[r²SCAN] Sb3GaAs4 (No. 160): formation enthalpy = 0.01 eV per atom
[rVV10] MoNbS3Se (No. 6): formation enthalpy = -0.98 eV per atom
[PBEsol] MgZn4S3Se2 (R3m): formation enthalpy = -0.86 eV per atom
[MACE-MPA-0 (machine-learned potential)] Mg6CdZnO8 (No. 65): formation enthalpy = -2.41 eV per atom
[MACE-MPA-0 (machine-learned potential)] PtNiCu (No. 156): formation enthalpy = -0.03 eV per atom
[PBEsol] Hg3S2Se (No. 146): formation enthalpy = -0.18 eV per atom
[r²SCAN] Hf2S2TeSe (No. 156) (remark: doubtful: it includes the strain energy of another functional's geometry): formation enthalpy = -1.52 eV per atom
[PW91] Ga8P5N2Sb (No. 160): formation enthalpy = -0.22 eV per atom
[PBEsol] Au5Cu3Sn8 (P-3m1): formation enthalpy = -0.17 eV per atom
[optB88-vdW] MoSnSe4 (P-6m2) (remark: doubtful: it includes the strain energy of another functional's geometry): formation enthalpy = -0.27 eV per atom
[revPBE+D3(BJ)] Ba2ZnO3 (C2/c) (remark: doubtful: it includes the strain energy of another functional's geometry): formation enthalpy = -2.23 eV per atom
[PBE] Fe2Co3Ni3 (No. 99) (remark: doubtful: it includes the strain energy of another functional's geometry): formation enthalpy = -0.03 eV per atom
[PBEsol] Zn6S4SeTe (P3m1): formation enthalpy = -0.69 eV per atom
[MACE-MPA-0 (machine-learned potential)] TiIn (R-3m): formation enthalpy = -0.01 eV per atom
[r²SCAN] cubic LuH2: formation enthalpy = -0.77 eV per atom; vs expt.: formation enthalpy = -49.5 kcal/mol (from dissociation pressures)
[PBE] Mn3ZnN (No. 221) (remark: not the ground state): formation enthalpy = -0.23 eV per atom
[PET-OMat-S (machine-learned potential)] W2Ta (No. 139): formation enthalpy = -0.11 eV per atom
[r²SCAN] KSrI3 (No. 127): formation enthalpy = -1.95 eV per atom
[PBE] BaSrHf2O6 (Fm-3m) (remark: doubtful: it includes the strain energy of another functional's geometry): formation enthalpy = -3.39 eV per atom
[PBE] Mn6ZnSn6 (P6/mmm): formation enthalpy = 0.07 eV per atom
[MACE-MPA-0 (machine-learned potential)] Mg4Zn3O7 (No. 166), R-3m atomic arrangement with 29% mixed pairs: formation enthalpy = -2.23 eV per atom
[PBE] Ta3Nb5P8 (No. 156) (remark: doubtful: it includes the strain energy of another functional's geometry): formation enthalpy = -1.00 eV per atom
[PET-OMat-S (machine-learned potential)] VMnB (No. 69): formation enthalpy = -0.48 eV per atom
[PBE] ScYO3 (No. 156): formation enthalpy = -3.46 eV per atom
[MACE-MPA-0 (machine-learned potential)] MnFePd (No. 107) (remark: doubtful: it relaxed to a cell whose proportions differ from the given one's by over 8%): formation enthalpy = 0.01 eV per atom
[PET-MAD-S 1.6 (machine-learned potential)] Hf3MoC4 (R-3m): formation enthalpy = -0.84 eV per atom
[SevenNet-l3i5 (machine-learned potential)] ZrGeTe4 (No. 36): formation enthalpy = -0.53 eV per atom
[PET-OMat-S (machine-learned potential)] RhNiCuAl3 (No. 99): formation enthalpy = -0.65 eV per atom
[MACE-MPA-0+D3(BJ) (machine-learned potential)] Hf2TiSiO8 (I-4m2): formation enthalpy = -3.41 eV per atom
[PBE] WMoTe4 (No. 6) (remark: doubtful: it includes the strain energy of another functional's geometry): formation enthalpy = -0.16 eV per atom
[r²SCAN] KLaTi2O6 (No. 225): formation enthalpy = -3.30 eV per atom
[SevenNet-l3i5 (machine-learned potential)] EuSn3 (No. 123): formation enthalpy = -0.48 eV per atom; vs expt.: EuSn3 (AuCu3 type, Pm-3m): formation enthalpy = -50.48 kcal/mol